Calculated properties

amorphous InGaZnO4, O atom (bonded to 2 Ga and 1 Zn; 3.66 Å from the defect) at interstitial H (charge +1; as a hydroxyl; nearest metals Zn at 2.5 Å, Zn at 2.5 Å, In at 2.6 Å, Zn at 2.7 Å and Ga at 3.1 Å) | LAK on r²SCAN geometries (remark: such values missed their lab check; a learned potential made the glass; includes a lasting rearrangement of the glass) | C_Q (e²qQ/h) of ¹⁷O 4.78 MHz
a-InGaZnO (In:Ga:Zn = 5:1:3), O atom (neighbours Ga at 1.89 Å (which has 5 O), In at 2.11 Å (4 O), In at 2.42 Å (6 O), In at 2.61 Å (6 O); 2.82 Å from the defect) at an O vacancy holding one H (charge -1; as H on metal; the missing O was bonded to 2 In, 1 Ga and 1 Zn; nearest metals In at 1.8 Å, In at 1.9 Å, In at 2.7 Å, In at 3.3 Å and Ga at 3.6 Å) | HSE06 on r²SCAN geometries (remark: such values missed their lab check; a learned potential made the glass; it may ionize in a larger cell; metals trap two of the electrons, and in HSE06 such forms are almost never as stable as charge +1) | C_Q (e²qQ/h) of ¹⁷O -2.64 MHz | η (EFG) 0.67
amorphous In-Ga-Zn oxide (In:Ga:Zn = 2:1:1), O atom (bonded to 1 In, 1 Ga and 1 Zn at 1.82 to 2.04 Å), defect-free, quenched sample 7 | LAK on r²SCAN geometries (remark: such values missed their lab check; a learned potential made the glass) | C_Q (e²qQ/h) of ¹⁷O 4.21 MHz
amorphous Ga-Zn-O with Ga:Zn = 1:1, O atom (bonded to 2 Ga and 1 Zn; 3.12 Å from the defect) at an O vacancy holding one H (charge -1; as H on metal; the missing O was bonded to 1 Ga and 3 Zn; nearest metals Ga at 1.5 Å, Zn at 1.7 Å, Zn at 1.8 Å, Zn at 2.0 Å and Ga at 3.3 Å) | r2SCAN meta-GGA (remark: such values missed their lab check; a learned potential made the glass; metals trap two of the electrons, and in HSE06 such forms are almost never as stable as charge +1) | C_Q (e²qQ/h) of ¹⁷O 6.11 MHz | η (EFG) 0.68
a-InGaZnO (In:Ga:Zn = 10:1:1), O atom (bonded to 3 In; 3.00 Å from the defect) at an O vacancy (charge 0; the missing O was bonded to 3 In; nearest metals In at 1.8 Å, In at 2.3 Å, In at 2.3 Å, In at 3.1 Å and In at 3.6 Å) | r2SCAN meta-GGA (remark: such values missed their lab check; a learned potential made the glass; it may ionize in a larger cell) | C_Q (e²qQ/h) of ¹⁷O 4.42 MHz | η (EFG) 0.55
a-InGaZnO (In:Ga:Zn = 1:1:4), O atom (bonded to 1 Ga and 3 Zn; 3.16 Å from the defect) at an O vacancy (charge +2; the missing O was bonded to 2 Ga and 1 Zn; nearest metals Zn at 2.6 Å, Ga at 3.0 Å, Zn at 3.1 Å, Ga at 3.1 Å and In at 3.1 Å) | HSE06 on r²SCAN geometries (remark: such values missed their lab check; a learned potential made the glass; includes a lasting rearrangement of the glass) | C_Q (e²qQ/h) of ¹⁷O -3.99 MHz
a-InGaZnO (In:Ga:Zn = 2:1:3), O atom (bonded to 3 In and 1 Zn; 2.81 Å from the defect) at an O vacancy (charge 0; the missing O was bonded to 2 In and 1 Zn; nearest metals Zn at 1.7 Å, In at 1.9 Å, In at 2.1 Å, In at 3.3 Å and Zn at 3.5 Å) | r2SCAN meta-GGA (remark: such values missed their lab check; a learned potential made the glass; it may ionize in a larger cell) | C_Q (e²qQ/h) of ¹⁷O -0.95 MHz | η (EFG) 0.71
amorphous In-Ga oxide (In:Ga = 1:2), O atom (bonded to 1 In and 2 Ga; to 3 Ga without the defect; 3.57 Å from the defect) at interstitial H (charge -1; as a hydroxyl; nearest metals Ga at 2.5 Å, In at 2.6 Å, Ga at 2.7 Å, In at 2.7 Å and In at 3.5 Å) | HSE06 on r²SCAN geometries (remark: such values missed their lab check; a learned potential made the glass; metals trap two of the electrons, and in HSE06 such forms are almost never as stable as charge +1; includes a lasting rearrangement of the glass) | C_Q (e²qQ/h) of ¹⁷O 5.36 MHz
amorphous In-Ga-O with In:Ga = 1:5, O atom (bonded to 3 Ga at 1.85 to 1.94 Å), defect-free quenched configuration #1 | r²SCAN with semicore states (remark: such values missed their lab check; a learned potential made the glass) | C_Q (e²qQ/h) of ¹⁷O 4.70 MHz
a-InGaZnO (In:Ga:Zn = 3:1:2), O atom (bonded to 3 In at 2.04 to 2.12 Å), defect-free quenched configuration #5 | r²SCAN with semicore states (remark: such values missed their lab check; a learned potential made the glass) | C_Q (e²qQ/h) of ¹⁷O 3.70 MHz
amorphous In-Zn-O with In:Zn = 1:1, O atom (bonded to 2 In and 1 Zn; 3.76 Å from the defect) at an O vacancy holding two H (charge +2; as one H on metal and a hydroxyl; the missing O was bonded to 4 In; nearest metals In at 1.9 Å, In at 2.2 Å, In at 2.3 Å, In at 2.3 Å and Zn at 3.5 Å) | r2SCAN meta-GGA (remark: such values missed their lab check; a learned potential made the glass) | C_Q (e²qQ/h) of ¹⁷O -3.10 MHz | η (EFG) 0.78
amorphous In-Ga oxide (In:Ga = 3:1), O atom (bonded to 4 In; 2.75 Å from the defect) at an O vacancy (charge +2; the missing O was bonded to 4 In; nearest metals In at 2.4 Å, In at 2.5 Å, In at 2.6 Å, In at 3.1 Å and In at 3.2 Å) | LAK on r²SCAN geometries (remark: such values missed their lab check; a learned potential made the glass; includes a lasting rearrangement of the glass) | C_Q (e²qQ/h) of ¹⁷O 3.22 MHz
amorphous Ga-Zn-O with Ga:Zn = 5:1, O atom (neighbours Ga at 1.82 Å (which has 4 O), Ga at 1.84 Å (5 O), Ga at 1.90 Å (4 O); 2.58 Å from the defect) at interstitial H (charge -1; as H on metal; nearest metals Ga at 1.6 Å, Ga at 2.5 Å, Ga at 2.8 Å, Ga at 3.0 Å and Ga at 3.3 Å) | LAK on r²SCAN geometries (remark: such values missed their lab check; a learned potential made the glass; usually not the lowest form at this charge) | C_Q (e²qQ/h) of ¹⁷O 5.14 MHz | η (EFG) 0.34
amorphous In-Ga-Zn oxide (In:Ga:Zn = 4:2:3), O atom (bonded to 1 In and 2 Zn; 3.00 Å from the defect) at interstitial H (charge -1; as a hydroxyl; nearest metals In at 2.6 Å, In at 2.7 Å, In at 3.0 Å, Zn at 3.0 Å and In at 3.2 Å) | LAK on r²SCAN geometries (remark: such values missed their lab check; a learned potential made the glass; metals trap two of the electrons, and in HSE06 such forms are almost never as stable as charge +1) | C_Q (e²qQ/h) of ¹⁷O 3.88 MHz
amorphous In-Ga-O with In:Ga = 2:1, O atom (bonded to 2 In and 1 Ga; 2.61 Å from the defect) at interstitial H (charge +1; as a hydroxyl; nearest metals Ga at 2.3 Å, Ga at 2.5 Å, In at 2.7 Å, In at 3.1 Å and In at 3.3 Å) | LAK on r²SCAN geometries (remark: such values missed their lab check; a learned potential made the glass; includes a lasting rearrangement of the glass) | C_Q (e²qQ/h) of ¹⁷O 3.49 MHz
a-InGaZnO (In:Ga:Zn = 2:1:2), O atom (bonded to 3 In; to 2 In and 1 Zn without the defect; 3.53 Å from the defect) at an O vacancy (charge +2; the missing O was bonded to 1 In and 3 Zn; nearest metals Zn at 1.8 Å, Zn at 2.7 Å, In at 3.1 Å, Zn at 3.5 Å and Ga at 3.6 Å) | LAK on r²SCAN geometries (remark: such values missed their lab check; a learned potential made the glass; includes a lasting rearrangement of the glass; the sign means little, as η is near 1) | C_Q (e²qQ/h) of ¹⁷O -4.39 MHz
a-InGaZnO (In:Ga:Zn = 1:2:1), O atom (bonded to 2 Ga and 1 Zn at 1.85 to 2.00 Å), defect-free quenched configuration #2 | LAK on r²SCAN geometries (remark: such values missed their lab check; a learned potential made the glass) | C_Q (e²qQ/h) of ¹⁷O 5.87 MHz